Task: estimate the a mean-field microkinetic model on r²SCAN+rVV10//rev-vdW-DF2 (worse than guessing on published processes) result for thermal ALD of Al3Ta on Al-terminated Al3Ta(110) from TaCp(CO)4, then Al(CH3)3 (doses: 10 Pa for 2 s then 100 Pa for 10 s, with 5 s purges) (remark: this model missed its lab check; the model has no sink for the precursor's carbon, so any that stays limits growth; no growth of Al3Ta, with solid C favoured; that may be false, as this functional puts deposition too far uphill).
Answer: net Al loading per cycle at T = 200 °C 0.00 atoms/nm² and net Ta loading per cycle at T = 200 °C 0.00 atoms/nm²

Q: What does a mean-field microkinetic model on RPBE//rev-vdW-DF2 (worse than guessing on published processes) give for three-step thermal ALD of Al3Sc with ScBr3, Al(CH3)2Cl and H2 pulses, in that order, on Al3Sc(111) with mixed Al–Sc termination (doses: 10 Pa for 2 s then 100 Pa for 10 s then 100 Pa for 10 s, with 5 s purges) (remark: this model missed its lab check; saturation is unsure, as dense layers rebuild the surface; no growth of Al3Sc, with solid C favoured; that may be false, as this functional puts deposition too far uphill)?
A: The net Al loading per cycle at T = 100 °C is 0.00 atoms/nm² and the net Sc loading per cycle at T = 100 °C is 0.00 atoms/nm².